First-principles data

According to GGA-PBEsol, Mo-site Ti (site 3 of 3) in Ta6WMo5 in C2/m (substitution level 1/10) has an energy of substitution of 0.4 eV.